Calculated properties

Crystal & Space group & System & Functional & Calculated largest E_g near the Fermi energy [eV] & Calculated electronic gap between occupied and empty levels [eV] \\
\hline
Al2 As3 B1 & P3m1, trigonal & neutral aluminum vacancy (V_Al) (site 2 of 2), 24 atoms per supercell & DFT (r2SCAN) & 0.285 & 0.000 \\
InGa3Se4 & Cm & - & mBJ & 1.497 & 1.497 \\